Computed values

Within LAK on r²SCAN geometries, a Zn atom (bonded to 4 O; 2.78 Å from the defect) at an O vacancy (charge +2; the missing O was bonded to 2 In and 2 Zn; nearest metals In at 2.1 Å, Zn at 2.4 Å, In at 2.6 Å, Zn at 2.8 Å and Zn at 2.8 Å) in amorphous In-Ga-Zn-O (In:Ga:Zn = 5:1:3) (remark: such values missed their lab check; a learned potential made the glass; includes a lasting rearrangement of the glass) is found to have a ⁶⁷Zn quadrupolar coupling constant C_Q of 28.9 MHz. Within r2SCAN meta-GGA, a Zn atom (bonded to 4 O and 1 H; to 4 O without the defect; 1.70 Å from the defect) at an O vacancy holding two H (charge 0; as two H on metals; the missing O was bonded to 2 In, 1 Ga and 1 Zn; nearest metals In at 2.0 Å, In at 2.2 Å, Ga at 2.3 Å, Zn at 2.8 Å and Ga at 3.3 Å) in amorphous In-Ga-Zn-O (In:Ga:Zn = 3:1:2) (remark: such values missed their lab check; a learned potential made the glass; includes a lasting rearrangement of the glass) is found to have a ⁶⁷Zn quadrupolar coupling constant C_Q of -13.3 MHz and an asymmetry parameter of the nuclear quadrupole interaction of 0.47. Within HSE06 on r²SCAN geometries, a Zn atom (bonded to 4 O; 2.79 Å from the defect) at an O vacancy with one H 2.7 Å away (charge -1; as H on metal; the missing O was bonded to 2 In and 2 Zn; the metals nearest to the vacant site are In at 1.7 Å, Zn at 1.9 Å, In at 2.0 Å, Zn at 2.7 Å and Ga at 3.6 Å) in amorphous In-Ga-Zn-O (In:Ga:Zn = 5:1:6) (remark: such values missed their lab check; a learned potential made the glass; it may ionize in a larger cell; metals trap two of the electrons, and in HSE06 such forms are almost never as stable as charge +1) is found to have a ⁶⁷Zn quadrupolar coupling constant C_Q of -26.5 MHz. A Zn atom (bonded to 5 O at 1.94 to 2.20 Å) in amorphous In-Ga-Zn-O (In:Ga:Zn = 1:3:2) (defect-free, quenched sample 8) was studied in r2SCAN meta-GGA (remark: such values missed their lab check; a learned potential made the glass), where its ⁶⁷Zn quadrupolar coupling constant C_Q equals 13.7 MHz and its asymmetry parameter of the nuclear quadrupole interaction equals 0.72. Within r2SCAN meta-GGA, a Zn atom (bonded to 4 O; 2.42 Å from the defect) at interstitial H (charge +1; as a hydroxyl; nearest metals Ga at 2.3 Å, Zn at 2.4 Å, Zn at 2.5 Å, Zn at 2.5 Å and Ga at 2.9 Å) in amorphous InGaZnO4 with a low mass density of 5.53 g cm⁻³ (remark: such values missed their lab check; a learned potential made the glass) is found to have a ⁶⁷Zn quadrupolar coupling constant C_Q of -34.3 MHz and an asymmetry parameter of the nuclear quadrupole interaction of 0.55. A Zn atom (bonded to 4 O at 1.92 to 2.05 Å) in a-GaZnO (Ga:Zn = 1:5) (defect-free, quenched sample 3) was studied in HSE06 on r²SCAN geometries (remark: such values missed their lab check; a learned potential made the glass), where its ⁶⁷Zn quadrupolar coupling constant C_Q equals -19.8 MHz. A Zn atom (with a share of the trapped electrons; neighbours O at 2.04, 2.05 and 2.29 Å; nearest metal Ga at 2.54 Å; 1.56 Å from the defect) at an O vacancy with one H 2.5 Å away (charge -1; as H on metal; the missing O was bonded to 2 Ga and 1 Zn; the metals nearest to the vacant site are Ga at 1.4 Å, Zn at 1.6 Å, Ga at 2.9 Å, Ga at 3.4 Å and Zn at 3.4 Å) in amorphous In-Ga-Zn-O (In:Ga:Zn = 2:3:1) was studied in r2SCAN meta-GGA (remark: such values missed their lab check; a learned potential made the glass; metals trap two of the electrons, and in HSE06 such forms are almost never as stable as charge +1), where its ⁶⁷Zn quadrupolar coupling constant C_Q equals 22.7 MHz and its asymmetry parameter of the nuclear quadrupole interaction equals 0.34. Within LAK on r²SCAN geometries, a Zn atom (neighbours O at 1.97, 1.99 and 2.01 Å; H at 1.70 Å; nearest metal Zn at 2.60 Å; 1.7 Å from the defect) at an O vacancy with one H 4.8 Å away (charge -1; as H on metal; the missing O was bonded to 1 In and 2 Zn; the metals nearest to the vacant site are In at 1.4 Å, Zn at 2.0 Å, Zn at 2.5 Å, Zn at 3.1 Å and Zn at 3.3 Å) in amorphous In-Ga-Zn-O (In:Ga:Zn = 1:1:2) (remark: such values missed their lab check; a learned potential made the glass; metals trap two of the electrons, and in HSE06 such forms are almost never as stable as charge +1) is found to have a ⁶⁷Zn quadrupolar coupling constant C_Q of -20.9 MHz and an asymmetry parameter of the nuclear quadrupole interaction of 0.59. Within HSE06 on r²SCAN geometries, a Zn atom (with a share of the trapped electrons; neighbours O at 2.06 and 2.06 Å; nearest metal Ga at 2.95 Å; 4.62 Å from the defect) at an O vacancy holding one H (charge -1; as H on metal; the missing O was bonded to 2 In, 1 Ga and 1 Zn; nearest metals Zn at 1.9 Å, In at 2.3 Å, In at 2.3 Å, Ga at 2.5 Å and In at 3.4 Å) in amorphous In-Ga-Zn-O (In:Ga:Zn = 1:2:1) (remark: such values missed their lab check; a learned potential made the glass; it may ionize in a larger cell; metals trap two of the electrons, and in HSE06 such forms are almost never as stable as charge +1) is found to have a ⁶⁷Zn quadrupolar coupling constant C_Q of 29.3 MHz and an asymmetry parameter of the nuclear quadrupole interaction of 0.27. Within LAK on r²SCAN geometries, a Zn atom (bonded to 4 O; to 3 O without the defect; 2.59 Å from the defect) at an O vacancy holding two H (charge +2; as one H on metal and a hydroxyl; the missing O was bonded to 1 In, 1 Ga and 2 Zn; nearest metals Ga at 1.9 Å, Zn at 2.0 Å, In at 2.6 Å, Ga at 3.3 Å and Zn at 3.5 Å) in amorphous In-Ga-Zn-O (In:Ga:Zn = 1:1:4) (remark: such values missed their lab check; a learned potential made the glass; the structure isn't a minimum in HSE06) is found to have a ⁶⁷Zn quadrupolar coupling constant C_Q of -27.2 MHz. A Zn atom (neighbours O at 1.90, 1.94 and 1.99 Å; H at 1.73 Å; nearest metal Ga at 2.63 Å; 1.73 Å from the defect) at an O vacancy with one H 2.8 Å away (charge -1; as H on metal; the missing O was bonded to 2 Ga and 1 Zn; the metals nearest to the vacant site are Ga at 1.5 Å, Ga at 1.5 Å, Zn at 2.6 Å, Ga at 3.5 Å and Zn at 3.5 Å) in a-GaZnO (Ga:Zn = 2:1) was studied in HSE06 on r²SCAN geometries (remark: such values missed their lab check; a learned potential made the glass; metals trap two of the electrons), where its ⁶⁷Zn quadrupolar coupling constant C_Q equals -20.2 MHz and its asymmetry parameter of the nuclear quadrupole interaction equals 0.69. A Zn atom (bonded to 4 O; 3.46 Å from the defect) at interstitial H (charge -1; as H on metal; nearest metals Ga at 1.6 Å, Ga at 2.9 Å, In at 3.0 Å, Zn at 3.5 Å and Ga at 3.5 Å) in amorphous In-Ga-Zn oxide (In:Ga:Zn = 3:2:1) was studied in LAK on r²SCAN geometries (remark: such values missed their lab check; a learned potential made the glass; usually not the lowest form at this charge), where its ⁶⁷Zn quadrupolar coupling constant C_Q equals 33.6 MHz. A Zn atom (bonded to 4 O at 1.87 to 2.09 Å) (the higher in coupling of 2 such) in a-GaZnO (Ga:Zn = 1:2) (defect-free, quenched sample 3) was studied in r2SCAN meta-GGA (remark: such values missed their lab check; a learned potential made the glass), where its ⁶⁷Zn quadrupolar coupling constant C_Q equals 23.7 MHz and its asymmetry parameter of the nuclear quadrupole interaction equals 0.74. Within r2SCAN meta-GGA, a Zn atom (bonded to 4 O at 1.90 to 2.16 Å) in a-InZnO (In:Zn = 1:2) (defect-free, quenched sample 6) (remark: such values missed their lab check; a learned potential made the glass) is found to have a ⁶⁷Zn quadrupolar coupling constant C_Q of -30.0 MHz and an asymmetry parameter of the nuclear quadrupole interaction of 0.67. Within r2SCAN meta-GGA, a Zn atom (bonded to 4 O; 2.61 Å from the defect) at interstitial H (charge -1; as a hydroxyl; nearest metals In at 2.4 Å, In at 2.5 Å, Zn at 2.6 Å, In at 2.7 Å and In at 2.8 Å) in a-InZnO (In:Zn = 2:1) (remark: such values missed their lab check; a learned potential made the glass; it may ionize in a larger cell; metals trap two of the electrons, and in HSE06 such forms are almost never as stable as charge +1; includes a lasting rearrangement of the glass) is found to have a ⁶⁷Zn quadrupolar coupling constant C_Q of 25.8 MHz and an asymmetry parameter of the nuclear quadrupole interaction of 0.53. A Zn atom (bonded to 4 O; 3.67 Å from the defect) at interstitial H (charge -1; as a hydroxyl; nearest metals Ga at 2.5 Å, Zn at 2.6 Å, Zn at 2.7 Å, Ga at 2.7 Å and Ga at 3.6 Å) in amorphous Ga-Zn oxide (Ga:Zn = 1:1) was studied in LAK on r²SCAN geometries (remark: such values missed their lab check; a learned potential made the glass; metals trap two of the electrons; includes a lasting rearrangement of the glass), where its ⁶⁷Zn quadrupolar coupling constant C_Q equals -14.3 MHz. A Zn atom (bonded to 4 O; 2.58 Å from the defect) at interstitial H (charge +1; as a hydroxyl; nearest metals Zn at 2.4 Å, Zn at 2.4 Å, Zn at 2.6 Å, Zn at 2.6 Å and In at 2.6 Å) in amorphous In-Zn oxide (In:Zn = 1:3) was studied in LAK on r²SCAN geometries (remark: such values missed their lab check; a learned potential made the glass), where its ⁶⁷Zn quadrupolar coupling constant C_Q equals 24.0 MHz. Within LAK on r²SCAN geometries, a Zn atom (bonded to 4 O; 3.43 Å from the defect) at an O vacancy holding one H (charge +1; as H on metal; the missing O was bonded to 3 In; nearest metals In at 2.1 Å, In at 2.3 Å, In at 2.5 Å, In at 3.1 Å and In at 3.2 Å) in amorphous In-Ga-Zn-O (In:Ga:Zn = 4:1:1) (remark: such values missed their lab check; a learned potential made the glass) is found to have a ⁶⁷Zn quadrupolar coupling constant C_Q of -26.5 MHz. A Zn atom (bonded to 5 O; to 4 O without the defect; 2.69 Å from the defect) at interstitial H (charge -1; as a hydroxyl; nearest metals Zn at 2.4 Å, Ga at 2.5 Å, In at 2.6 Å, Zn at 2.7 Å and Zn at 2.7 Å) in amorphous In-Ga-Zn-O (In:Ga:Zn = 1:4:1) was studied in HSE06 on r²SCAN geometries (remark: such values missed their lab check; a learned potential made the glass; it may ionize in a larger cell; metals trap two of the electrons, and in HSE06 such forms are almost never as stable as charge +1), where its ⁶⁷Zn quadrupolar coupling constant C_Q equals -8.4 MHz. Within LAK on r²SCAN geometries, a Zn atom (bonded to 4 O; 3.63 Å from the defect) at interstitial H (charge -1; as H on metal; nearest metals Zn at 1.6 Å, Zn at 1.7 Å, Zn at 2.9 Å, Zn at 3.2 Å and Zn at 3.2 Å) in a-InZnO (In:Zn = 1:5) (remark: such values missed their lab check; a learned potential made the glass; usually not the lowest form at this charge; includes a lasting rearrangement of the glass; the sign means little, as η is near 1) is found to have a ⁶⁷Zn quadrupolar coupling constant C_Q of -13.6 MHz. Within LAK on r²SCAN geometries, a Zn atom (bonded to 5 O; 2.63 Å from the defect) at interstitial H (charge -1; as a hydroxyl; nearest metals In at 2.6 Å, Zn at 2.6 Å, Zn at 2.6 Å, In at 2.7 Å and In at 2.8 Å) in amorphous In-Ga-Zn-O (In:Ga:Zn = 2:1:2) (remark: such values missed their lab check; a learned potential made the glass; it may ionize in a larger cell; metals trap two of the electrons, and in HSE06 such forms are almost never as stable as charge +1) is found to have a ⁶⁷Zn quadrupolar coupling constant C_Q of 14.3 MHz. A Zn atom (bonded to 4 O at 1.98 to 2.03 Å) in amorphous In-Ga-Zn-O (In:Ga:Zn = 1:3:6) (defect-free, quenched sample 8) was studied in HSE06 on r²SCAN geometries (remark: such values missed their lab check; a learned potential made the glass), where its ⁶⁷Zn quadrupolar coupling constant C_Q equals -15.7 MHz. A Zn atom (bonded to 4 O at 1.92 to 2.06 Å) in a-InZnO (In:Zn = 1:1) (defect-free, quenched sample 6) was studied in HSE06 on r²SCAN geometries (remark: such values missed their lab check; a learned potential made the glass), where its ⁶⁷Zn quadrupolar coupling constant C_Q equals 21.2 MHz.